{"compound": "D022 TaPd3", "method": "r2SCAN + Boltzmann transport", "remark": "this method missed its lab check", "phonon-limited resistivity at 673 K (along a) [μΩ cm]": 21.2, "phonon-limited resistivity at 673 K (along c) [μΩ cm]": 29.6, "phonon-limited resistivity at 673 K (averaged over directions) [μΩ cm]": 23.4}
{"compound": "O-transfer step from adsorbed CH3CO to the Ir(111) surface, CH3CO* → CH3C* + O*", "method": "harmonic transition-state theory on optB88-vdW//rev-vdW-DF2", "remark": "the same calculation in rev-vdW-DF2 missed its lab check on barriers", "log10 of the forward rate constant in s⁻¹ (200 °C)": -3.2, "log10 of the forward rate constant in s⁻¹ (300 °C)": -0.4, "log10 of the forward rate constant in s⁻¹ (400 °C)": 1.5, "log10 of the backward rate constant in s⁻¹ (300 °C, per site at unit coverages)": -1.2}
{"compound": "the reaction Al(CH3CH(CH2)CH3)(N(CH3)2)* → Al(N(CH3)2)* + CH3CH(CH2)CH3* on Al/Sc-terminated Al3Sc(111)", "method": "RPBE//rev-vdW-DF2", "remark": "this method puts whole depositions too far uphill", "reaction energy (each species adsorbed separately) [eV]": 0.42}
{"compound": "Si(100)-(2×1), with one OH and one H on each dimer, and every OH on the same side of the row", "system": "reaction O-H* + SiCl4 → O-SiCl3* + HCl (first ligand exchange), 1.18 nm² cell", "method": "r2SCAN+rVV10", "remark": "its k-points omit Γ, so the gap may be too wide", "calculated gap of the thin slab with its surface states (before the step) [eV]": 1.55, "calculated gap of the thin slab with its surface states (at the transition state) [eV]": 1.55, "calculated gap of the thin slab with its surface states (after the step, with any gaseous product gone) [eV]": 1.56}
{"compound": "gas-phase fragmentation of the MoClBr3⁻ anion to Br⁻ and neutral MoClBr2", "method": "ωB97M-V//ωB97X-D3(BJ)", "remark": "not checked against measurements", "dissociation energy at 0 K [eV]": 2.44}
{"compound": "hydroxylated ZrO2(-111) in the monoclinic phase, with 4.5 bridging OH/nm²", "system": "MoCl5 adsorbed on a full inhibitor layer of butylphosphonic acid (bound by BuPO3H2 + OH* → PC4H10O3* + H2O; 4.5 per nm²), less one molecule per cell,, 1.33 nm² surface unit cell, gas-phase pressure of 10 Pa", "method": "transition-state theory on r2SCAN+rVV10", "remark": "not checked against measurements; the reference layer relaxed to a lower form; with estimated vibrations", "log10 of the equilibrium fractional coverage by the intact molecule, ignoring reactions (400 °C)": -8.4}
{"compound": "the gas-phase ion-pair formation e⁻ + GaH(AsH3) → GaH⁻ + AsH3⁺ + e⁻", "method": "ωB97M-V//ωB97X-D3(BJ)", "remark": "not checked against measurements", "thermochemical threshold energy at 0 K [eV]": 9.81}
{"compound": "wurtzite AlN doped with 33.3% Sc on the cation sites", "system": "zero stress, single Al32Sc16N48 SQS, monodomain state", "method": "hybrid DFT (HSE06)", "piezoelectric constant e33 [C/m²]": 2.53, "piezoelectric constant e31 [C/m²]": -0.74, "piezoelectric constant e15 [C/m²]": -0.23, "piezoelectric constant e31,f of a clamped film [C/m²]": -2.37}
{"compound": "amorphous Al2O3 with 7.2 OH per 100 Å² of surface", "system": "reaction Mo(CO)6 → Mo(CO)5* + CO at a full inhibitor layer of hexanethiol (bound by HexSH + OH* → C6H13S* + H2O; 4.5 per nm²), simulation cell cross-section 1.11 nm²", "method": "ωB97M-V//r2SCAN+rVV10", "remark": "not checked against measurements; from a constrained structure, not a true saddle; one patch of a glass that a learned potential made; the slab has a lower form", "transition-state energy (relative to the separated reactants) [eV]": 4.58, "activation barrier (from the adsorbed state) [eV]": 5.05}
{"compound": "low-density a-InGaZnO4 (ρ = 5.53 g/cm³)", "system": "In atom (bonded to 5 O at 2.01 to 2.35 Å), defect-free, melt-quenched sample 2", "method": "DFT (r2SCAN)", "remark": "such values missed their lab check, which had only other elements; a learned potential made the glass", "quadrupole coupling C_Q of ¹¹⁵In [MHz]": -373, "field-gradient asymmetry η": 0.67}
{"compound": "bare W(110)", "system": "reaction [C4H3N]H* + MoCl5 → [C4H3N]MoCl4* + HCl at a full inhibitor layer of pyrrole (bound by pyrrole → C4H4N* + ½ H2; 4.7 per nm²), 1.48 nm² cell, gas at 10 Pa", "method": "transition-state theory on r2SCAN+rVV10", "remark": "not checked against measurements; each molecule is taken to wait as the bound ion; from a constrained structure, not a true saddle; the adsorbed precursor is ionized, so this holds only at about one per cell; with estimated vibrations", "Arrhenius activation energy of the reaction from the adsorbed state (400 °C) [eV]": 1.27, "log10 of the prefactor of the reaction from the adsorbed state in s⁻¹ (400 °C)": 11.4, "log10 of the rate constant of the reaction from the adsorbed state in s⁻¹ (400 °C)": 1.8}
{"compound": "gadolinium-doped tetragonal HfO2 (space group P42/nmc) with Gd on 6.25% of its cation sites and compensating vacancies on 1.56% of its O sites", "system": "epitaxially strained to the (111) plane of the polar phase at +3% biaxial strain, in its own lowest-energy orientation, single Hf30Gd2O63 SQS", "method": "DFT-PBEsol", "remark": "the same calculation in r2SCAN+rVV10 missed its lab check; the tetragonal cell is distorted, and is tetragonal only on average", "mean static permittivity (at fixed strain)": 28.4, "static permittivity normal to the film (at fixed strain, with its fourfold axis at about 55° to the film's normal)": 24.1, "lowest principal static permittivity (at fixed strain)": 20.5, "middle principal static permittivity (at fixed strain)": 29.2, "highest principal static permittivity (at fixed strain)": 35.5}
{"compound": "RuAl", "space_group": "Pm-3m, #221", "system": "Ti_Al at the (112) APB, displacement vector 1/2[11-1], after lateral displacement from the ideal structure", "method": "PBEsol on r2SCAN geometries", "remark": "not checked against measurements", "segregation energy (on the site nearest the fault plane, negative if bound) [eV]": 0.014}
{"compound": "cubic diamond (C)", "system": "substitutional Ni (Ni_C), net charge: +1, unpaired electrons: 1", "method": "hybrid DFT (HSE06)", "remark": "rough, as its spin state depends on the k-points; rough, as a distortion around the defect is nearly unstable", "stretching force constant between Ni and C (the nearest C) [eV/Å²]": 24.7, "stretching force constant between Ni and C (the 2nd to 4th nearest C) [eV/Å²]": 22.5}
{"compound": "α-quartz SiO2", "space_group": "P3221, #154", "system": "Mg-Mg pair (Mg_Si–Mg_Si), charge 0, atom: Mg with 4 O at 1.89 to 2.27 Å, part of the defect", "method": "DFT (r2SCAN)", "Bader charge of Mg (ground state) [e]": 1.71}
{"compound": "monoclinic HfO2", "space_group": "P21/c", "system": "interstitial Ti, charge +1, spin 1/2, about Ci symmetry", "method": "PBEsol on HSE06 geometries", "net spin on all the Hf atoms [electrons]": 0.17, "net spin on all the O atoms [electrons]": 0.25, "net spin on all the Ti atoms [electrons]": 0.58}
{"compound": "gaseous GeH3F", "system": "name: fluorogermane", "method": "ωB97X-D3(BJ)", "Hirshfeld charge on the Ge atom [e]": 0.41, "Hirshfeld charge on each H atom [e]": -0.05, "Hirshfeld charge on the F atom [e]": -0.26}
{"compound": "gas-phase dissociative ionization e⁻ + MoCpH2 → MoCpH⁺ + H + 2 e⁻", "method": "PBE0-D3(BJ)//ωB97X-D3(BJ)", "remark": "not checked against measurements", "thermochemical threshold energy at 0 K [eV]": 8.98}
{"compound": "O-substituted hexagonal MoSi2(10-11) (one Mo site, 1.7 Å below the Si-terminated surface)", "system": "O moves off-site on relaxation", "method": "BEEF-vdW on rescaled rev-vdW-DF2 geometries", "remark": "the same calculation in rev-vdW-DF2 missed its lab check on pure metals; metastable, as the impurity lies lower away from the site", "substitution energy (O taken from gaseous H2O minus H2, Mo returned to solid Mo) [eV]": 1.89, "segregation energy (from the like site 4.6 Å deep, negative if this site is favored) [eV]": -1.56}
{"compound": "β-Ga2O3", "system": "vanadium dopant on a Ga site, charge +2, on the Ga site with 4 O at 1.84 to 1.87 Å, atom: Ga with 4 O at 1.82 to 1.93 Å, 3.1 Å from the defect", "method": "r2SCAN ΔSCF", "remark": "such values missed their lab check, which had only other elements", "core-level Ga 2p binding-energy shift (relative to the same site in the perfect crystal) [eV]": 0.94, "core-level Ga 2p binding-energy shift (relative to the mean over Ga's sites in the perfect crystal) [eV]": 0.98, "initial-state part of the Ga 2p shift (relative to the same site in the perfect crystal) [eV]": 1.00, "final-state (screening) part of the Ga 2p shift (relative to the same site in the perfect crystal) [eV]": -0.06}
{"compound": "alpha-TeO2", "space_group": "P41212, #92", "system": "Na dopant on a Te site (Na_Te)", "method": "hybrid DFT (HSE06)", "distance from the Na atom to its nearest neighbour, O (charge +1) [Å]": 2.25, "displacement of the Na atom from the lattice site (charge +1) [Å]": 0.30, "distance from the Na atom to its nearest neighbour, O (charge -1) [Å]": 2.24, "displacement of the Na atom from the lattice site (charge -1) [Å]": 0.21, "distance from the Na atom to its nearest neighbour, O (charge -3) [Å]": 2.24, "displacement of the Na atom from the lattice site (charge -3) [Å]": 0.23}
{"compound": "rutile-type TiO2 with 1 Y on the Ti sublattice and 1 F on the O sublattice per 16-formula-unit cell", "system": "single-domain Cm phase, lowest-energy configuration sampled, clamped at its stress-free lattice, 0 K, parent rutile axes ordered a ≤ b", "method": "DFT (LDA)", "remark": "the same calculation in r2SCAN+rVV10 missed its lab check; the rutile cell can't hold a distortion that may lower it; functionals disagree on how polar it is; the cell is polar, so this may be a frozen ferroelectric's response; undoped rutile TiO2 comes out much too soft", "lowest principal static permittivity": 280, "middle principal static permittivity": 296, "highest principal static permittivity": 640}
{"compound": "reaction Ru(EtCp)2* → Ru(EtCp)* + (EtCp)* on Ru(10-15) precovered with 1.2 (EtCp) per nm²", "system": "cell cross-section 1.69 nm^2", "method": "harmonic transition-state theory on RPBE//rev-vdW-DF2", "remark": "an adsorbed state may be short-lived; may be too fast, as any rise to the separated fragments isn't counted; the reactant is unbound in this method, so this means little", "log10 of the forward rate constant in s⁻¹ (200 °C)": 13.0, "log10 of the forward rate constant in s⁻¹ (300 °C)": 13.1, "log10 of the forward rate constant in s⁻¹ (400 °C)": 13.1}
{"compound": "interstitial H in amorphous In-Ga-Zn oxide (In:Ga:Zn = 1:4:1)", "system": "mean over samples", "method": "HSE06 (relaxed in HSE06) + transition-state theory with r2SCAN prefactors", "remark": "a learned potential made the glass; the activation energy is too high, to judge by measurements", "activation energy of the defect's diffusivity (charge +1, 100 to 400 °C) [eV]": 1.39}
{"compound": "AlN", "space_group": "P63mc, #186", "system": "wurtzite-type, sheared along [-1-123] on (11-22) with the remaining stresses relaxed to zero", "method": "DFT (r2SCAN)", "distance between the Al-N neighbours that the load stretches most (at 0% shear strain) [Å]": 1.899, "distance between the Al-N neighbours that the load stretches most (at 1.4% shear strain) [Å]": 1.902, "distance between the Al-N neighbours that the load stretches most (at 3.5% shear strain) [Å]": 1.908, "distance between the Al-N neighbours that the load stretches most (at 7% shear strain) [Å]": 1.918, "distance between the Al-N neighbours that the load stretches most (at 10.5% shear strain) [Å]": 1.928, "distance between the Al-N neighbours that the load stretches most (at 14% shear strain) [Å]": 1.938}
{"compound": "4H-SiC", "space_group": "P63mc, #186", "system": "W dopant on a Si site (W_Si), 4H polytype, charge -1, spin 3/2, on the hexagonal site of Si, about C3v symmetry, nucleus: Si with 4 C at 1.85 to 1.90 Å, 3.11 Å from the atom with the most spin, mean of 6 alike", "method": "hybrid DFT (HSE06)", "remark": "the isotropic part lacks core polarization", "principal ²⁹Si hyperfine value (smallest in size) [MHz]": -15.9, "principal ²⁹Si hyperfine value (middle in size) [MHz]": -16.5, "principal ²⁹Si hyperfine value (largest in size) [MHz]": -18.9}
{"compound": "Cu on Zr's site in amorphous Zr41Si11N48", "system": "mean over sites", "method": "PBEsol on r2SCAN geometries", "remark": "not checked against measurements; a learned potential made the glass; other atoms move most in some hops; some hops don't start from their lowest state; only 2 sites gave a value; sites were chosen for an easy hop of the host's atom", "barrier to hop into a neighbouring Zr vacancy [eV]": 0.22}
{"compound": "elementary step MoOCl4* + SiH3* → MoOCl3* + SiH3Cl* on Si-terminated Mo3Si(110)", "method": "harmonic transition-state theory on r2SCAN+rVV10//rev-vdW-DF2", "remark": "the same calculation in rev-vdW-DF2 missed its lab check on barriers; further bonds break past the saddle", "log10 of the forward rate constant in s⁻¹ (200 °C, per site at unit coverages)": 4.3, "log10 of the forward rate constant in s⁻¹ (300 °C, per site at unit coverages)": 5.8, "log10 of the forward rate constant in s⁻¹ (400 °C, per site at unit coverages)": 6.9, "log10 of the backward rate constant in s⁻¹ (300 °C, per site at unit coverages)": 1.6}
{"compound": "VSi2", "space_group": "P6222, #180", "system": "freestanding 0.63 nm (0001) film, 3-monolayer film, J ∥ [10-10], 300 K", "method": "RPBE on rescaled r2SCAN geometries", "remark": "not checked against measurements", "ballistic conductance per width (Fermi level shifted by -0.2 eV) [G₀/nm]": 3.86, "ballistic conductance per width (Fermi level shifted by -0.1 eV) [G₀/nm]": 2.59, "ballistic conductance per width (Fermi level shifted by +0.1 eV) [G₀/nm]": 3.14, "ballistic conductance per width (Fermi level shifted by +0.2 eV) [G₀/nm]": 4.51}
{"compound": "Al2O3 on In0.5Ga0.5As(110)", "system": "Ga atom (bonded to 1 O at 2.12 Å and 3 As at 2.42 to 2.57 Å; 1.0 Å into the In0.5Ga0.5As from the interface) in a stack", "method": "r2SCAN ΔSCF on HSE06 geometries", "remark": "atoms' shifts narrowly missed their lab check; one small model of the interface; the alloy is an ordered stand-in", "core-level Ga 2p binding-energy shift (relative to the mean line inside the In0.5Ga0.5As) [eV]": 0.53}
{"compound": "NiSi2", "space_group": "Fm-3m, #225", "system": "Cu at an interstitial site (Cu_i)", "method": "RPBE + defect scattering theory", "remark": "not checked against measurements; the real crystal may never be dilute in its defects; may not be converged with the cell's size", "residual resistivity in the dilute limit [μΩ cm per at.%]": 3.21}
{"compound": "bare TiN(100)", "system": "reaction AlHMe2 → C2H6Al* + H* (by C-H scission, with the H going to the surface's N; AlHMe2 = hydridodimethylaluminium), 1.16 nm² cell", "method": "optB88-vdW//r2SCAN+rVV10", "remark": "r2SCAN+rVV10 missed its lab check on barriers", "activation barrier (from the adsorbed state) [eV]": 1.59, "transition-state energy (relative to the separated reactants) [eV]": -0.72}